compound, symmetry, system, theory, remark, surface energy [J/m2]
CuGeTa(001) surface, Pnma, slab thickness = 7.4 Å, PBEsol, -, 2.2
LaPt2Ge, Pnma, "(110) surface, 7.7 Å film", HSE06, doubtful: it includes the strain energy of another functional's geometry, 1.1
L12 Ni3Ge, Pm-3m, "(111) surface, 10.2 Å film", SevenNet-l3i5 (machine-learned potential), -, 1.5
La2YRhPd2Sn3, Amm2, "(010) surface, 6.5 Å film", PBEsol, -, 1.3